| Crystal | System | Method | Remark | Result |
|---|---|---|---|---|
| Si40O40N18C10H14 model of amorphous SiOCN with 11 at.% hydrogen | reaction Si-O + CH3OH → Si-OCH3 + H-O of one molecule with one Si-O bond, in the activated complex formed at one typical bond 1.64 Å long, with 2 O and 2 C around the attacked silicon and 2 Si around the outgoing oxygen at 120° to the bond | r2SCAN+rVV10 | the glass is a bond-switching model; other bonds change too; the attacked bond doesn't fully break | Bader charge on the attacked Si atom 2.95 e; Bader charge on the leaving O atom -1.55 e; Bader charge of the molecule-derived O -1.36 e; Bader charge on the transferred H atom 0.68 e |
| amorphous Zn2SiO4 network | reaction Si-O + HCl → Si-Cl + H-O of one molecule with one Si-O bond, Si–O bond length 1.61 Å (typical), attacked Si with 4 O neighbours, leaving O with 1 Si and 2 Zn neighbours at 108° and 143° to the bond, molecule absent | r2SCAN+rVV10 | a learned potential made the glass | Bader charge on the attacked Si atom 3.22 e; Bader charge on the leaving O atom -1.48 e |